{"compound": "HfZrS2Se2", "space_group": "P2/m", "system": "2D form, 1 layer thick", "method": "PBE+D3(BJ)", "electron effective mass [m_0]": 0.38}
{"compound": "CdHgZn3S5", "space_group": "R3m", "method": "rev-vdW-DF2", "electron effective mass [m_0]": 0.11}
{"compound": "SnCSi22", "space_group": "P1", "method": "r²SCAN", "remark": "doubtful", "electron effective mass [m_0]": 0.29}
{"compound": "BaAlBTiO6", "space_group": "R3", "method": "GGA-PBE", "electron effective mass [m_0]": 2.06}
{"compound": "InGaSe2", "space_group": "Cm", "method": "PBE+D3(BJ)", "electron effective mass [m_0]": 0.09}
{"compound": "AlInGa6P2As6", "space_group": "Cm", "method": "DFT-LDA", "electron effective mass [m_0]": 0.05}
{"compound": "Mg2Cd2S2TeSe", "space_group": "Cmm2", "method": "GGA-PBEsol", "electron effective mass [m_0]": 0.16}
{"compound": "AgAlCl4", "space_group": "C2/m", "method": "PBE+D3(BJ)", "electron effective mass [m_0]": 0.40}
{"compound": "Mg3Zn2O5", "space_group": "C2/m", "method": "DFT-LDA", "electron effective mass [m_0]": 0.29}
{"compound": "Ga4PAs2Sb", "space_group": "Pmm2", "method": "GGA-PBEsol", "remark": "doubtful: the gap is so narrow that the bands may be inverted", "electron effective mass [m_0]": 0.03}
{"compound": "NiTiCl6", "space_group": "R3", "system": "2D form, 1 layer thick", "method": "GGA-PBEsol", "remark": "doubtful", "electron effective mass [m_0]": 5.22}
{"compound": "HfSn3C4", "space_group": "P-43m", "method": "GLLB-SC", "electron effective mass [m_0]": 0.39}
{"compound": "InGa5P3SbAs2", "space_group": "Pm", "method": "MS2", "electron effective mass [m_0]": 0.09}
{"compound": "Al2Ga2P3As", "space_group": "Amm2", "method": "DFT-LDA", "remark": "doubtful", "electron effective mass [m_0]": 0.26}
{"compound": "Cd2InGa3S8", "space_group": "C2", "method": "DFT-LDA", "electron effective mass [m_0]": 0.20}
{"compound": "BaSrTi2O6", "space_group": "Fm-3m", "method": "r²SCAN", "electron effective mass [m_0]": 0.61}
{"compound": "Sc2AlN3", "space_group": "P21/m", "method": "GGA-PBEsol", "remark": "doubtful", "electron effective mass [m_0]": 0.29}
{"compound": "Mg2GeO4", "space_group": "I-42d", "method": "DFT-LDA", "electron effective mass [m_0]": 0.36}
{"compound": "WMoS4", "space_group": "Cm", "method": "DFT-LDA", "remark": "doubtful", "electron effective mass [m_0]": 0.64}
{"compound": "TlGaSe2", "space_group": "I4/mcm", "method": "GGA-PBE", "electron effective mass [m_0]": 0.35}
{"compound": "Cs2SnClI5", "space_group": "I4mm", "method": "AM05", "electron effective mass [m_0]": 0.31}
{"compound": "BaSr3F8", "space_group": "Pm-3m", "method": "DFT-LDA", "electron effective mass [m_0]": 0.51}
{"compound": "Bi2TeSe2", "space_group": "C2/m", "system": "2D form, 1 layer thick", "method": "PBE+D3(BJ)", "electron effective mass [m_0]": 0.11}
{"compound": "2H-WS2", "space_group": "P63/mmc", "system": "sheet, 2 layers", "method": "r²SCAN", "electron effective mass [m_0]": 0.61}